| Crystal | Symmetry | Case | Theory | Remark | Result |
|---|---|---|---|---|---|
| wurtzite Al0.83Sc0.17N alloyed with La at 8.33% of the cation sites | - | stress-free, one quasi-random Al36Sc8La4N48 cell | r2SCAN+rVV10 | - | N effective coordination number 3.6; mean interatomic distance from N to its bonded neighbors 1.938 Å |
| MoF2* + H* -> MoF* + HF* on Mo (110) | - | - | r2SCAN+rVV10//rev-vdW-DF2 | the same calculation in rev-vdW-DF2 missed its lab check; a lower path, on which other bonds change too, may exist | activation barrier with respect to the separately adsorbed reactants 2.45 eV |
| Σ37 (750)[001] symmetric tilt grain boundary in fcc Al | - | - | r²SCAN | not checked against measurements | work of separation relative to the crystal's relaxed free surfaces 1.73 J/m²; bulk work of separation W_sep for the same planes as the GB 2.31 J/m² |
| gas-phase DEA channel SnF(NH2)3 + e⁻ → SnF(NH2)2 + NH2⁻ | - | - | r2SCAN-D4//ωB97X-D3(BJ) | not checked against measurements | minimum energy thermochemically required for the reaction at 0 K 2.24 eV |
| the reaction SiFI3* → SiI3* + F* on Si-terminated tetragonal MoSi2(112) | - | - | RPBE//rev-vdW-DF2 | the path may rise further; a lower path, on which other bonds change too, may exist; the barrier may be far too high, as the path may not begin at the reactant's lowest pose; only an estimate, as no saddle converged | apparent activation energy relative to the gas-phase reactant 1.15 eV |
| a-InGaZnO (In:Ga:Zn = 4:2:3) | - | O atom (bonded to 2 In and 2 Zn; 3.37 Å from the defect) at interstitial H (charge -1; as a hydroxyl; nearest metals Zn at 2.3 Å, Zn at 2.5 Å, Zn at 2.7 Å, In at 2.7 Å and In at 2.8 Å) | HSE06 on r2SCAN geometries | such values missed their lab check; a learned potential made the glass; it may ionize in a larger cell; metals trap two of the electrons, and in HSE06 such forms are almost never as stable as charge +1 | oxygen-17 quadrupolar coupling C_Q 2.96 MHz |
| aqueous cleavage of the Si-Si bond of SiH-Si at a corner of a ten-atom cage cut from silicon and capped with H, as on a (111) face (a cluster model of silicon) by F⁻ | - | 3 further explicit waters, etchant at 1 mol/L, associative path | B3LYP-D4/C-PCM | this method missed its lab check | Gibbs free energy increase at 25 °C between the two points that define the ωB97M-V barrier 130.2 kJ mol⁻¹ |
| amorphous Al2O3 with 7.2 OH per nm² | - | reaction O-H* + MoCl5 → O-MoCl4* + HCl at a full inhibitor layer of methanesulfonic acid (bound by MeSO3H + OH* → CH3SO3* + H2O; 3.6 per nm²), 1.11 nm² cell | optB88-vdW//r2SCAN+rVV10 | not checked against measurements; a surface atom is drawn up, over an unknown barrier; one patch of a glass that a learned potential made; other bonds change too; the slab has a lower form | ΔE_rxn (separated reactants → adsorbed products) -0.22 eV; reaction energy including product desorption, relative to the separated reactants -0.83 eV |
| indium arsenide | - | As-site Se, charge +1, no free-carrier scattering | HSE06 (partly with r2SCAN force constants) + T-matrix and Boltzmann transport | the same calculation in r2SCAN missed its lab check on dopants that give free carriers; the defect's scattering is probably a little low | critical defect density nc for a 10% loss of lattice thermal conductivity (LTC) at 300 K 6.7e+19 cm^-3 |
| gas-phase reaction CH3NHCN → CH2NCN + H2 | - | - | transition-state theory on r2SCAN-D4//PBE0-D3(BJ) with Lindemann falloff | the same calculation in ωB97M-V missed its lab check on main-group rates | log10 of the pressure-dependent rate constant in s⁻¹ at 300 °C and 100 Pa of N2 -21.3 |
| a-In-Zn-O (cation ratio In:Zn = 1:1) | - | O atom (of a hydroxyl; neighbours Zn at 2.17 Å (which has 5 O), In at 2.28 Å (6 O), In at 2.30 Å (6 O); H at 0.972 Å; 0.97 Å from the defect) at interstitial H (charge -1; as a hydroxyl; nearest metals In at 2.3 Å, In at 2.7 Å, Zn at 2.8 Å, In at 2.8 Å and Zn at 3.0 Å) | r²SCAN | not checked against measurements; a learned potential made the glass; it may ionize in a larger cell; metals trap two of the electrons, and in HSE06 such forms are almost never as stable as charge +1; includes a lasting rearrangement of the glass; without the cell's charged background, about 0.2 eV higher per unit of positive charge; with the core hole its sign may differ | O 1s binding energy shift in the initial-state approximation, relative to the O mean in the pristine film 0.74 eV; ΔEB(O 1s, initial state) with respect to the same site in the defect-free cell 0.91 eV |
| gas-phase reaction Zn(NEtMe)2 → Zn(NHMe)(NEtMe) + C2H4 | - | - | r2SCAN-D4//PBE0-D3(BJ) | not checked against measurements | heat of reaction at 298 K (ΔH, negative if exothermic) 90.2 kJ mol⁻¹ |
| W(110) (clean surface) | - | reaction [C5H7O2]* + Mo(MeCp)(CO)2(NO) → [C5H7O2]Mo(MeCp)(CO)(NO)* + CO (Mo(MeCp)(CO)2(NO) = dicarbonyl(methylcyclopentadienyl)(nitrosyl)molybdenum) at a full inhibitor layer of acetylacetone (enol) (bound by Hacac → C5H7O2* + ½ H2; 2.7 per nm²), 1.48 nm² cell | r2SCAN+rVV10 | a spectator ligand has slipped on or left its metal; an unconfirmed saddle | reacting Mo···O separation at the transition state 2.21 Å; reacting Mo···C separation at the transition state 3.29 Å |
| cobalt disilicide | Fm-3m | interstitial Si, having pushed one Co off its site | r2SCAN + defect scattering theory | not checked against measurements; less reliable, as a host atom has left its site | residual resistivity increase per at.% of defects, dilute limit 15.1 μΩ cm per at.% |
| amorphous InGaZnO4 (cooled at 270 K/ps) | - | Zn atom (neighbours O at 1.94, 1.97, 1.99 and 2.04 Å; nearest metal Ga at 2.80 Å; 5.52 Å from the defect) at an O vacancy holding one H (charge 0; as H on metal; the missing O was bonded to 1 In, 1 Ga and 2 Zn; nearest metals Ga at 1.9 Å, Zn at 2.4 Å, Zn at 2.5 Å, In at 2.9 Å and Ga at 3.4 Å) | r²SCAN | not checked against measurements; a learned potential made the glass; the isotropic part lacks core polarization; this form is never the stable one in HSE06 | isotropic ⁶⁷Zn hyperfine coupling constant -5.7 MHz; ⁶⁷Zn hyperfine coupling Axx (smallest-magnitude principal value) -1.4 MHz; intermediate-magnitude principal value of the ⁶⁷Zn hyperfine tensor -7.4 MHz; principal ⁶⁷Zn HFCC (largest in magnitude) -8.2 MHz |
| gas-phase abstraction from Cu(dmap)2 by atomic H to form Cu(CH3N(CH3)CHCH(CH3)O)(dmap) and H2 | - | dmap: 1-dimethylamino-2-propoxide | ωB97X-D3(BJ) | - | reaction entropy ΔSr (298 K, 1 bar) 29.6 J/(mol K); ΔZPE of reaction -9.0 kJ mol⁻¹ |
| Au2Ga | Cmc2_1 | r2SCAN structure, axes a < c < b | r2SCAN + Boltzmann transport with a constant relaxation time | this method missed its lab check on Hall coefficients for a constant mean free path | low-field ordinary Hall constant at 295 K for a field applied along the a direction (positive if hole-like) -3.39 ×10⁻¹⁰ m³/C; ordinary Hall effect (OHE) coefficient in a weak b-axis magnetic field at 295 K (negative for electrons) 2.00 ×10⁻¹⁰ m³/C; low-field ordinary Hall coefficient RH at 295 K for B ∥ c 4.13 ×10⁻¹⁰ m³/C; low-field ordinary Hall constant at 295 K, averaged over field directions (positive if hole-like) 0.916 ×10⁻¹⁰ m³/C |
| lone copper adatom at an A step on Cu(111) whose edge has titanium in every second site | - | - | transition-state theory on PBEsol | the same calculation in r2SCAN+rVV10 missed its lab check on barriers; the added element's arrangement is assumed; the prefactor is assumed, and may be tenfold off | exchange rate per path for step descent at 25 °C 6.6e+09 s⁻¹; exchange rate per path for step descent at 100 °C 2.1e+10 s⁻¹; exchange rate per path for step descent at 250 °C 7.8e+10 s⁻¹ |
| a-InGaZnO (In:Ga:Zn = 1:1:2) | - | O atom (bonded to 1 In, 1 Ga and 1 Zn; 2.83 Å from the defect) at interstitial H (charge -1; as a hydroxyl; nearest metals Ga at 2.5 Å, Zn at 2.8 Å, In at 2.9 Å, Ga at 3.0 Å and Zn at 3.3 Å) | HSE06 on r2SCAN geometries | such values missed their lab check; a learned potential made the glass; metals trap two of the electrons, and in HSE06 such forms are almost never as stable as charge +1; includes a lasting rearrangement of the glass | oxygen-17 quadrupolar coupling C_Q 5.19 MHz |
| gas-phase reaction [Cd(OH)2]2 → 2 Cd(OH)2 | - | - | ωB97M-V//PBE0-D3(BJ) | not checked against measurements; a structure keeps a stray imaginary mode | ΔH_298K of dissociation 146.5 kJ mol⁻¹; reaction free energy at 298 K and 1 bar 102 kJ mol⁻¹; reaction free energy at 500 K and 1 bar 68 kJ mol⁻¹; reaction free energy at 700 K and 1 bar 36 kJ mol⁻¹ |
| subsurface interstitial O under the Rh(111) surface | - | the most weakly bound atom of an adsorbed layer of 10.6 O atoms/nm² (6 per cell), with the others left on the surface, most stable site up to 2.15 Å deep | rev-vdW-DF2 | - | perpendicular height of oxygen measured from the outermost atoms of the clean surface -0.50 Å; O–Rh nearest-neighbour distance 1.91 Å; distance from O to its nearest O neighbor in the adlayer 2.60 Å; Bader charge on O -0.84 e |
| interstitial N2 molecule in a-InZnO with In:Zn = 1:2 | - | at a site beside a void where it rests at charge 0 as an N2 molecule, with N bonded to no metal, and N bonded to Zn at 2.39 Å, Fermi level at the conduction band minimum, against N2 gas | HISS | a learned potential made the glass; not checked against measurements; without dispersion; one site in one model; includes a lasting rearrangement of the glass | formation energy of the defect in the 0 charge state 1.57 eV |
| Al2SiO5 in the amorphous state | - | reaction Si-O + H2O → Si-OH + H-O of one molecule with one Si-O bond, at one 1.66 Å bond picked as typical, with the attacked Si bonded to 4 O, and the leaving O to 1 Si and 2 Al at angles of 106° and 116° to the bond | rev-vdW-DF2 on r2SCAN+rVV10 geometries | the same calculation in r2SCAN+rVV10 missed its lab check on reaction energies; a learned potential made the glass; other bonds change too; the search is unsure in glasses with a metal; the attacked bond doesn't fully break | ΔEr with respect to the isolated gas molecule and the empty glass host (exothermic if < 0) 0.92 eV |
| M-phase (P21/c) Hf0.5Zr0.5O2 (011) film with 8 layers of metal ions and vacuum on both sides | - | Hf and Zr in alternate planes, in-plane lattice relaxed, with areas as cut, bare | r2SCAN+rVV10 | not checked against measurements | effective coordination number (ECoN) of cation layer 1, counted from the surface (average of the two surfaces) 5.3; effective coordination number (ECoN) of cation layer 2, counted from the surface (average of the two surfaces) 6.35; effective coordination number (ECoN) of cation layer 3, counted from the surface (average of the two surfaces) 6.8; effective coordination number (ECoN) of cation layer 4, counted from the surface (average of the two surfaces) 6.8 |